## Sc3C (space group R-3m), neutral Sc vacancy (3-fold site), 36-atom cell
HISS results
density of electronic states g(E) within roughly 0.4 eV on either side of the Fermi level: 0.631 states/eV per atom

## rhombohedral Nb3Pt2Ta3 (space group R32), neutral Pt-on-Nb antisite (Pt_Nb), calculated in a cell of 32 atoms
PBEsol results
density of electronic states g(E) within roughly 0.4 eV on either side of the Fermi level: 0.930 states/eV per atom

## rhombohedral GaNb2Zn3 (space group R-3m), Zr incorporated on the Nb sublattice (Zr_Nb), 1/8 substitution
PBEsol results
density of electronic states g(E) within roughly 0.4 eV on either side of the Fermi level: 0.480 states/eV per atom

## tetragonal Mo2NbW5 (space group I4/mmm)
HSE06 results
density of electronic states g(E) within roughly 0.4 eV on either side of the Fermi level: 0.342 states/eV per atom

## tetragonal BCoNSc (space group P4/nmm), neutral interstitial O (O_i), calculated in a cell of 32 atoms
LDA results
density of electronic states g(E) within roughly 0.4 eV on either side of the Fermi level: 0.339 states/eV per atom

## monoclinic BrISc (space group P21/m), S incorporated on the Br sublattice (S_Br), 1/8 substitution
MS-PBEl results
density of electronic states g(E) within roughly 0.4 eV on either side of the Fermi level: 0.646 states/eV per atom

## tetragonal PdTa5W4 (space group P4/mmm)
PBEsol results
density of electronic states g(E) within roughly 0.4 eV on either side of the Fermi level: 0.757 states/eV per atom

## Nb3Mn7FeIn (space group P3m1), Sc substituting for Nb (next to 3 In, 12 Mn and 1 Nb), 1 in 9
GAM results
density of electronic states g(E) within roughly 0.4 eV on either side of the Fermi level: 1.307 states/eV per atom

## ScHfN2 (space group P63/mmc)
r²SCAN+SOC results
density of electronic states g(E) within roughly 0.4 eV on either side of the Fermi level: 0.269 states/eV per atom

## HfPt7 (space group C2/m), neutral Hf-on-Pt antisite (next to 12 Pt), 32-atom cell
HSE03 results
density of electronic states g(E) within roughly 0.4 eV on either side of the Fermi level: 0.565 states/eV per atom

## tetragonal Hf5Te4 (space group I4/m), W incorporated on the Hf sublattice (W_Hf) (13-fold site), 1/15 substitution
PBEsol results
density of electronic states g(E) within roughly 0.4 eV on either side of the Fermi level: 0.505 states/eV per atom

## trigonal Bi4InSe7 (space group P-3m1), neutral Se monovacancy (V_Se) (site 2 of 4), calculated in a cell of 36 atoms
r²SCAN+SOC results
density of electronic states g(E) within roughly 0.4 eV on either side of the Fermi level: 0.230 states/eV per atom